HISS gives SrSbAs2 (C2/m) an energy of mixing from SrSb3 and SrAs3 in the C2/m structure of 18.02 meV/atom.